DFT results

r²SCAN gives the (100) surface plane of tetragonal Hf4N3 in I4/mmm (thickness t = 4.5 Å) a DOS within ~0.2 eV of EF of 0.421 states/eV per atom.
rev-vdW-DF2 gives the (001) surface plane of rock-salt titanium mononitride in Fm-3m (thickness t = 10.6 Å) a computed band gap of 0.00 eV. Experimentally, bulk TiN (rock-salt (B1), Fm-3m) has a band gap of 0 eV (a metal, no gap).
PET-OMat-S (machine-learned potential) gives a neutral N vacancy (next to 3 Ga and 1 In) in InGaN2 in P3m1 (36-atom cell, from the pure elements) a defect formation enthalpy ΔHf of 1.97 eV.
GGA-PBEsol predicts that the (110) surface plane of zinc-blende indium(III) phosphide in F-43m (thickness t = 4.2 Å) has an avg. NN distance rNN of 2.482 Å, a slab thickness d between the centres of the outermost atoms of 2.559 Å and a shortest interatomic distance of 2.482 Å.
PBE+D3(BJ) predicts that monoclinic AlNbAs2Br2 in Pm has a Hill shear modulus of 10.72 GPa and a Hill Young's modulus EH of 27.45 GPa.
LDA predicts that the (111) surface of cubic K2PtBr6 in Fm-3m (5.8 Å film) has a computed band gap of 1.38 eV.
HSE06+D3(BJ) predicts that the point defect Al_Sn in cubic SnSi3C4 in P-43m (1 of 8 replaced) (remark: doubtful) has a total spin magnetic moment of the cell of 1 μB.
AM05 gives the (010) surface plane of orthorhombic WMoSi4 in Cmmm (thickness t = 7.9 Å) (remark: doubtful: it includes the strain energy of another functional's geometry) an E_surf of 2.75 J m-2.
r²SCAN gives a neutral N vacancy (site 3 of 4) in In3Al3N4As2 in P3m1 (36-atom cell) an average nearest-neighbor outward relaxation at the defect site of -0.052 Å and a maximum host-atom displacement of 0.155 Å.
LDA gives monoclinic CoIr in C2/m a DOS within ~0.4 eV of EF of 1.364 states/eV per atom, a spin polarization around the Fermi energy of -2.95 % and a largest atomic spin magnetic moment of 1.320 μB.
r²SCAN gives the (110) surface plane of orthorhombic Cd3SeS2 in Cmc21 (thickness t = 18.8 Å) an avg. NN distance rNN of 2.543 Å, a slab thickness d between the centres of the outermost atoms of 17.31 Å and a shortest interatomic distance of 2.462 Å.
revPBE predicts that the (111) surface plane of cubic K2MoCl6 (potassium hexachloromolybdate(IV)) in Fm-3m (thickness t = 11.2 Å) has a magnetization M of 0.22 μB per atom.
LDA gives Se substituting for S (site 3 of 4) in NbW3S8 in P-6m2 (1 in 24) (remark: doubtful) a DOS within ~0.4 eV of EF of 0.187 states/eV per atom.
GGA-PBE gives the neutral point defect W_Se in 2H-tungsten diselenide (selenium-rich, 24 atoms/cell) (remark: doubtful: it includes the strain energy of another functional's geometry) a defect formation enthalpy ΔHf of 7.46 eV.
GGA-PBE gives the point defect K_Sr in orthorhombic SrCuO2 in Cmcm (1 of 8 replaced) a DOS within ~0.4 eV of EF of 0.161 states/eV per atom.
PET-MAD-S 1.6+D3(BJ) (machine-learned potential) predicts that monoclinic Nb2Br7Cl in Cm has an incompressibility of 17 GPa.